Computed values

Q: What does r2SCAN give for AcAlN2 (P21/c, monoclinic)?
A: The magnetization M is 0.0 μB per atom.

Task: estimate the r²SCAN+rVV10 result for La4BiSe3 (Pmmm, orthorhombic).
Answer: magnetization M 0.0 μB per atom

Task: estimate the r²SCAN+rVV10 result for BaPaW2N6 (Cmcm, orthorhombic).
Answer: magnetization M 0.0 μB per atom

Q: What does rev-vdW-DF2 give for In2Se3 (indium sesquiselenide) (R3m, rhombohedral)?
A: The magnetization M is 0.0 μB per atom.

Task: estimate the HSE06+D3 result for B17PN18 (P3m1, trigonal).
Answer: magnetization M 0.0 μB per atom

Task: estimate the r2SCAN result for V5Ni2Ge (Pmm2, orthorhombic).
Answer: magnetization M 0.0 μB per atom

Q: What does r²SCAN+U+rVV10 give for Co9Ti3Si16B2O50 (P1, triclinic) (remark: the magnetic order is undecided)?
A: The magnetization M is 0.1 μB per atom.

Q: What does r2SCAN give for Gd3GaO (Pm-3m)?
A: The magnetization M is 0.0 μB per atom.